r2SCAN+rVV10 run on wurtzite-type AlN with calcium substituted on 16.7% and hafnium on 16.7% of the cation sites, (0001) film at +1% biaxial strain, one quasi-random Al32Ca8Hf8N48 cell, lowest unconstrained path found for polarization reversal in 48 formula units finished: saddle-point volume per cation site = 24.51 Å³, c/a ratio at the transition state = 1.532, computed band-gap energy (at the transition state) = 2.59 eV
r2SCAN+rVV10 run on HfO2 (polar orthorhombic, No. 29) doped with Ba and Nb on 3.12% and 6.25% of the cation sites respectively, stress-free, one quasi-random Hf29Nb2BaO64 cell, uniform polarization reversal through the tetragonal structure finished: saddle-point volume per cation site = 33.71 Å³, computed band-gap energy (at the transition state) = 3.65 eV
r2SCAN+rVV10 run on Hf-doped wurtzite Al0.75Sc0.25N with Hf on 6.25% of cation sites and charge-compensating vacancies on 2.08% of cation sites, (0001) film at -2% biaxial strain, one quasi-random Al32Sc12Hf3N48 cell, uniform polarization reversal through the layered hexagonal structure finished: saddle-point volume per cation site = 20.55 Å³, c/a ratio at the transition state = 1.438, computed band-gap energy (at the transition state) = 2.05 eV
r2SCAN+rVV10 run on wurtzite AlN with In on 8.33% of the cation sites and Y on 8.33% of the cation sites, stress-free, one quasi-random Al40In4Y4N48 cell, uniform polarization reversal through the layered hexagonal structure finished: saddle-point volume per cation site = 21.45 Å³, c/a ratio at the transition state = 1.282, computed band-gap energy (at the transition state) = 2.86 eV